First-principles data

formula & space group & method & remark & ΔH_mix relative to NbPtAl2 (P4/mmm) and TaPtAl2 (P4/mmm) [meV per atom] \\
\hline
Ta2NbPt3Al6 & Cmmm, No. 65 & HSE06 & doubtful: the cell and its end members may not have kept one structure & 0.676 \\